Task: estimate the r2SCAN+rVV10 result for the reaction O-H* + Hf(NEtMe)4 → O-Hf(NEtMe)3* + HNEtMe (Hf(NEtMe)4 = tetrakis(ethylmethylamido)hafnium) on hydroxylated monoclinic ZrO₂(1̄11) facet bearing 4.5 bridging OH groups per square nanometer (1.33 nm² cell).
Answer: qB(reacting O, TS) from Bader charge analysis -1.32 e, qB(reacting H, TS) from Bader charge analysis 0.59 e, qB(reacting Hf, TS) from Bader charge analysis 2.55 e and qB(reacting N, TS) from Bader charge analysis -1.24 e

Q: What does rev-vdW-DF2 give for cyclo-CCCHCHCH adsorbed on the Co/Si-terminated CoSi(100) surface?
A: The adsorbate net charge from Bader charge analysis is -1.69 e, the work function change upon adsorption at one adsorbate per 1.17 nm² is -0.25 eV and the harmonic ν_max of the adsorbate is 3112 cm^-1.

Task: estimate the harmonic transition-state theory on r2SCAN+rVV10//rev-vdW-DF2 result for the reaction cyclo[CH(CH(CH3)2)CH2CH2CH(CH3)CH2CH2]* → cyclo[C(CH(CH3)2)CH2CH2CH(CH3)CH2CH2]* + H* on Ru(10-11) (remark: the same calculation in rev-vdW-DF2 missed its lab check on barriers; a lower path, on which other bonds change too, may exist).
Answer: log10 of the forward rate coefficient in s⁻¹ at 200 °C 0.6, log10 of the forward rate coefficient in s⁻¹ at 300 °C 2.7, log10 of the forward rate coefficient in s⁻¹ at 400 °C 4.2, log10(k_rev/s⁻¹) at 300 °C, per site at unit coverages 1.1 and log10 of the fraction of gas-phase collisions with the surface that lead to reaction at 300 °C -0.6

Task: estimate the ωB97M-V//r2SCAN+rVV10 result for trisilylamine adsorbed on Si0.5Ge0.5(100)-(2×1), with one H on each dimer atom (coverage 0.82 per nm², intact) (remark: not checked against measurements; one random arrangement of the alloy).
Answer: E_slab+ads − E_slab − E_ads,free -0.59 eV

Task: estimate the r2SCAN-D4//ωB97X-D3(BJ) result for the removal of one chlorine atom from an isolated CFCl molecule to leave CF (remark: not checked against measurements).
Answer: 0 K bond dissociation energy 3.49 eV

Q: What does transition-state theory on CCSD(T)//PBE0-D3(BJ) give for the gas-phase reaction SiH2(NMe2)2 + NH3 → SiH(NH2)(NMe2)2 + H2 (remark: not checked against measurements; the barrier from the reactants' complex may be much higher)?
A: The log10 of the reaction frequency per molecule (s⁻¹) in 100 Pa of co-reactant at 200 °C is -14.9, the log10 of the reaction frequency per molecule (s⁻¹) in 100 Pa of co-reactant at 300 °C is -12.0 and the log10 of the reaction frequency per molecule (s⁻¹) in 100 Pa of co-reactant at 400 °C is -9.9.

Task: estimate the scalar-relativistic r2SCAN result for the isolated neutral N–Ti diatomic system (lowest electronic state found).
Answer: ΔE from the lowest to the next-lowest electronic configuration found at R = 0.1 Å 0.23 eV, ΔE from the lowest to the next-lowest electronic configuration found at R = 0.125 Å 0.55 eV, ΔE from the lowest to the next-lowest electronic configuration found at R = 0.15 Å 0.96 eV, ΔE from the lowest to the next-lowest electronic configuration found at R = 0.4 Å 0.99 eV, ΔE from the lowest to the next-lowest electronic configuration found at R = 0.45 Å 0.05 eV and ΔE from the lowest to the next-lowest electronic configuration found at R = 0.5 Å 0.76 eV

Task: estimate the scalar-relativistic r2SCAN result for the isolated neutral K–Sn diatomic system (lowest electronic state found, head-on collision, by centre-of-mass energy) (remark: not checked against measurements).
Answer: turning-point distance for a collision energy of 1 eV 2.293 angstrom, turning-point distance for a collision energy of 3 eV 2.092 angstrom, turning-point distance for a collision energy of 10 eV 1.756 angstrom, turning-point distance for a collision energy of 30 eV 1.450 angstrom, turning-point distance for a collision energy of 100 eV 1.122 angstrom and turning-point distance for a collision energy of 300 eV 0.841 angstrom

Q: What does r2SCAN + Boltzmann transport with a constant mean free path give for tetragonal Ta₃Ru₅B₂ [P4/mbm] (r2SCAN structure) (remark: not checked against measurements)?
A: The three-axis average of the transverse orbital MR at a field-mean free path product of 100 T nm is 0.21 %, the three-axis average of the transverse orbital MR at a field-mean free path product of 1000 T nm is 13 %, the longitudinal orbital MR ratio [ρ(B) − ρ(0)]/ρ(0) at Bℓ = 100 T nm, three-axis mean is 0.32 % and the longitudinal orbital MR ratio [ρ(B) − ρ(0)]/ρ(0) at Bℓ = 1000 T nm, three-axis mean is 26 %.

Q: What does HSE06 on r2SCAN geometries give for Te on As's site at the antiphase boundary on (110) in InAs [F-43m] (after sliding sideways from the ideal structure, charge +1) (remark: not checked against measurements)?
A: The segregation energy at the site closest to the fault plane (negative = bound) is 0.252 eV and the E_seg at the most stable site near the fault, negative for binding is 0.000 eV.

Task: estimate the r2SCAN result for a Ga atom (with a share of the trapped electrons; neighbours O at 1.84, 1.86 and 1.90 Å; nearest metal Zn at 2.55 Å; 1.73 Å from the defect) at an O vacancy (charge 0; the missing O was bonded to 1 In, 1 Ga and 2 Zn; nearest metals Ga at 1.7 Å, Zn at 1.7 Å, In at 1.8 Å, Zn at 2.3 Å and In at 3.4 Å) in amorphous In-Ga-Zn-O (In:Ga:Zn = 1:1:2) (remark: a learned potential made the glass).
Answer: sphere-projected s population difference for the same atom (defective minus defect-free) 0.07

Task: estimate the HISS result for a vacant O site with NH introduced, located close to where amorphous SiO₂ meets amorphous InGaZnO₄ in model 2 (0.5 Å into the amorphous InGaZnO4 from interface 1) (remark: one site in one model; the glass itself may hold the carrier; the passivant doesn't stay bonded at the defect; includes a wider rearrangement of the stack; the same calculation in HSE06 missed its lab check).
Answer: +3/+1 trap level above the valence band edge of amorphous InGaZnO₄ 0.99 eV

Q: What does r2SCAN+rVV10 give for the reaction O(surface) + F2(g) → 2 F(surface) + 1/2 O2(g) on structurally rearranged fluorine-bearing amorphous HfO₂ with 3.3 oxygen atoms per square nanometer each replaced by 2 F (1.20 nm² cell) (remark: not checked against measurements; a rebuilt layer, which a real surface needn't reach; one patch of a glass that a learned potential made; the slab may be too thin)?
A: The avg. reaction energy, zero to current coverage is -4.83 eV.

Q: What does PBEsol + Boltzmann transport with electron-phonon scattering give for TiRe [Pm-3m] (remark: the same calculation in r2SCAN missed its lab check on Hall coefficients for a constant mean free path)?
A: The low-field ordinary Hall constant at 295 K (positive if hole-like) is 1.53 ×10⁻¹⁰ m³/C and the Hall mobility limited by electron-phonon scattering at T = 295 K is 29 cm²/Vs.

Task: estimate the LAK on r2SCAN geometries result for a Ga atom (bonded to 5 O; 2.46 Å from the defect) at interstitial H (charge -1; as a hydroxyl; nearest metals Ga at 2.5 Å, In at 2.6 Å, In at 2.7 Å, Ga at 2.8 Å and In at 3.1 Å) in amorphous In-Ga-Zn-O (In:Ga:Zn = 4:1:1) (remark: such values missed their lab check; a learned potential made the glass; metals trap two of the electrons, and in HSE06 such forms are almost never as stable as charge +1; includes a lasting rearrangement of the glass; the sign means little, as η is near 1).
Answer: C_Q (e²qQ/h) of ⁷¹Ga 9.6 MHz

Task: estimate the rev-vdW-DF2 result for an ordered monolayer of the thiol C8H18S (R-SH → RS* + ½ H2, R = octyl) on bare (111)-oriented platinum surface (remark: not checked against measurements; a small difference, which magnifies errors).
Answer: ΔE per added molecule (3.75 → 4.28 molecules/nm², ΔE < 0 favorable) -1.5 eV and ΔE per added molecule (4.28 → 5.00 molecules/nm², ΔE < 0 favorable) -1.2 eV

Q: What does RPBE//rev-vdW-DF2 give for CHCC* → CCC* + H* on Ni/Si-terminated NiSi(111) (remark: not checked against measurements)?
A: The reaction energy at infinite separation of the adsorbed species is 0.69 eV.

Task: estimate the r2SCAN+rVV10 result for a surface Rh atom (bonded to H and 9 Rh, and to S of the adsorbate; 0.1 Å above the adsorbate-free surface's top heavy atom) beside reacted BuSH (split into C4H9S (on Rh) and H (on Rh)) on bare (111)-oriented rhodium surface (coverage 1.01 per nm²) (remark: other products may be lower).
Answer: bonded Rh–H distance 1.82 angstrom, min. Rh-Rh bond distance 2.70 angstrom, largest bond length d(Rh–Rh) 2.77 angstrom and d(Rh–S_ads) 2.23 angstrom

Task: estimate the HSE06 result for an interstitial Au atom in β-trisilicon tetranitride (net spin 1 μB at charge 0 and 0 μB at charge -1).
Answer: ΔQ (0/-1) 1.26 amu^½ Å and ΔR_max between charge states 0 and -1 0.11 angstrom

Task: estimate the r2SCAN result for Si-site Pt in low quartz (silicon(IV) oxide) (net spin 1 μB at charge -1 and 0 μB at charge -2, in a metastable form at charge -2) (remark: such values missed their lab check).
Answer: PL band width W(0 K) for electron capture by the -1 state 0.58 eV and emission FWHM at 0 K for hole capture in charge state -2 0.54 eV

Task: estimate the PBEsol result for a random distribution of Si on the Al sublattice of cubic Al (aluminium) [Fm3̄m] (5.8 per 100 lattice sites).
Answer: RMS atomic displacement from lattice sites 0.03 angstrom and largest principal strain against the perfect crystal at equal volume (in any cell, uncertain by up to 2 points) 1.2 %

Q: What does ωB97X-D3(BJ) give for gaseous Rh(cod)Cl (cod: 1,5-cyclooctadiene)?
A: The total dipole moment is 5.62 D.

Q: What does r2SCAN on HSE06 geometries give for Zn-site As in ZnO (zinc monoxide) (charge +2, spin 1/2, about C3v symmetry, nucleus: Zn with 4 O at 1.93 to 2.09 Å, 3.33 Å from the atom with the most spin, mean of 6 alike) (remark: this charge is never the stable one; the isotropic part lacks core polarization)?
A: The isotropic hyperfine coupling constant of ⁶⁷Zn is 6.96 MHz and the b(⁶⁷Zn) (hyperfine convention A∥ = a + 2b) is 0.67 MHz.

Task: estimate the DD-r2SCAN result for Si-site Cu in 4H-carborundum (on the hexagonal site of Si, net spin 1 μB at charge -2 and 0 μB at charge -3) (remark: such values missed their lab check).
Answer: emission FWHM at 0 K for hole capture in charge state -3 0.36 eV

Q: What does r2SCAN+rVV10 give for B3-type Al₀.₆₇Sc₀.₃₃N with B at 2.08% cation-site occupancy (stress-free, one quasi-random Al31Sc16BN48 cell)?
A: The unit-cell volume per cation site is 23.02 Å3.

Task: estimate the B2GP-PLYP-D3(BJ)//ωB97X-D3(BJ) result for the gas-phase dissociation SeMe(NHMe) → Se(NHMe) + CH3 (remark: not checked against measurements).
Answer: 0 K bond dissociation energy 2.18 eV

Q: What does B3LYP-D4/C-PCM give for TS2 for cleavage of the Y–O bond of the Y₂O₃ model cluster YCl₂(H₂O)-OY(OH)₂(H₂O) by HCl in water (3 further explicit waters, etchant at 1 mol/L, its parts already together, a path on which the metal first binds the new group; at this point: 2 H transfers)?
A: The Y(central)–O(leaving) bond length is 2.465 angstrom and the absolute value of the imaginary frequency is 910 cm^-1.

Q: What does RPBE at r2SCAN's lattice give for a complex of O-site N and an Al vacancy in alpha-aluminum(III) oxide (charge +4, C1 symmetry, local vibrational mode: the highest of 3, mainly a stretch of O-N) (remark: its lab check passed, but had no case like this)?
A: The harmonic wavenumber ν̃ is 1524 cm^-1.

Task: estimate the PBEsol on r2SCAN geometries result for an extra In atom in low-density amorphous SiO₂ (mean over cells' lowest sites) (remark: not checked against measurements; the glass is a bond-switching model; inside a band).
Answer: double donor level (2+/+) above Ev -0.65 eV

Q: What does harmonic transition-state theory on rev-vdW-DF2 give for the elementary step cyclo[CH(CH₂CH₃)CH₂CH₂CH₂CH₂]* → cyclo[C(CH₂CH₃)CH₂CH₂CH₂CH₂]* + H* on the Ir(111) surface (remark: this method missed its lab check on barriers; further bonds break past the saddle)?
A: The log10 of the forward rate coefficient in s⁻¹ at 200 °C is 6.6, the log10 of the forward rate coefficient in s⁻¹ at 300 °C is 7.7, the log10 of the forward rate coefficient in s⁻¹ at 400 °C is 8.5, the log10(k_rev/s⁻¹) at 300 °C, per site at unit coverages is 8.6 and the log10 of the fraction of gas-phase collisions with the surface that lead to reaction at 300 °C is -1.6.

Task: estimate the r2SCAN result for an O atom (bonded to 1 In, 1 Ga and 1 Zn; to 1 In, 2 Ga and 1 Zn without the defect; 3.89 Å from the defect) at interstitial H (charge -1; as a hydroxyl; nearest metals Zn at 2.6 Å, In at 2.6 Å, In at 2.7 Å, Ga at 3.0 Å and In at 3.4 Å) in melt-quenched amorphous InGaZnO₄ (quench rate 270 K/ps) (remark: not checked against measurements; a learned potential made the glass; metals trap two of the electrons, and in HSE06 such forms are almost never as stable as charge +1; without the cell's charged background, about 0.2 eV higher per unit of positive charge; with the core hole its sign may differ).
Answer: O 1s binding energy shift in the initial-state approximation, relative to the O mean in the pristine film -0.09 eV and initial-state O 1s core-level shift (CLS) from the same atom's binding energy in the pristine structure -0.55 eV

Q: What does ωB97M-V//r2SCAN+rVV10 give for the etch step (*Si)SiF3 + HF(g) → *SiH + SiF4(g) (HF breaking the last Si-Si back bond; once the site has reacted with 2 F2) on Si(100)-(2×1):F with one F on each dimer atom (1.18 nm² cell) (remark: not checked against measurements)?
A: The ΔE_ads before reaction (negative if bound) is -0.27 eV, the E_rxn, isolated reactants to isolated products is -1.48 eV, the energy of the adsorbed products relative to the separated reactants, before desorption is -1.87 eV and the desorption energy of the gaseous reaction product is 0.39 eV.